According to PBEsol, CoMo3 in No. 71 (remark: not the ground state) has a volume of 14.2 Å³ per atom. According to PBEsol, RuCo in No. 166 (remark: not the ground state) has a magnetic moment of 0.44 μB per atom. According to PBE, Gd3ZnC in No. 221 has a volume of 24.1 Å³ per atom. At the PBEsol level, HfTi5N6 in No. 10 shows a volume of 9.7 Å³ per atom.